Computed values

When beryllium aluminum oxide (BeAl$_6$O$_{10}$) (P2$_1$/c) is calculated with HSE06+D3, the formation enthalpy is -3.19 eV/atom. Experiment gives BeAl6O10 (phase not stated) a formation enthalpy of -1344.9 kcal/mol, or -3.4306 eV/atom (298 K).
We ran LAK on Na$_2$Ti$_2$Sb$_2$O (I4/mmm) (remark: in its own antiferromagnetic order) and found that its magnetic moment is 0.00 μB per atom.
We ran r2SCAN+D4 on bismuth molybdenum oxide (Bi$_2$Mo$_3$O$_{12}$) (P2$_1$/c) and found that its formation enthalpy is -1.95 eV/atom.
We ran optB88-vdW on A15 Nb$_3$Au and found that its spin moment per Nb atom is 0.00 μB.